DFT results

Calculations on the (N(O)–Hᵢ) defect complex in anatase titanium dioxide [#141] (charge +1, spin 1/2, about Cs symmetry, nucleus: O with 3 Ti at 1.94 to 1.96 Å, 2.9 Å from the atom with the most spin, mean of 2 alike) with HSE06 (remark: this charge is never the stable one) yield an isotropic ¹⁷O hyperfine coupling a of -5.63 MHz, an axial ¹⁷O hyperfine coupling b (A∥ = a + 2b) of -4.72 MHz, a quadrupole coupling eQVzz/h of ¹⁷O of -1.34 MHz, a field-gradient asymmetry η of 0.77, a net spin on the atom (in its Voronoi cell) of 0.027 electrons and a net s spin on the atom (in its PAW sphere) of 0.001 electrons.
Calculations on trifluoroacetylacetone (enol) adsorbed on bare Ge(100), with buckled dimers (p(2×2)) (coverage 0.78 per nm², intact) with RPBE-D3//r2SCAN+rVV10 (remark: the same calculation in r2SCAN+rVV10 missed its lab check) yield an adsorption energy (negative if bound) of -0.90 eV.